DFT results

Task: estimate the DFT (PBE) result for Fe₂CoPd (space group No. 123).
Answer: cell length a 2.747 Å and c-axis length 6.744 Å

Q: What does revTPSS give for Cd₂PI (space group No. 156) (remark: doubtful: the gap is so narrow that the bands may be inverted)?
A: The CBM effective mass is 0.09 mₑ.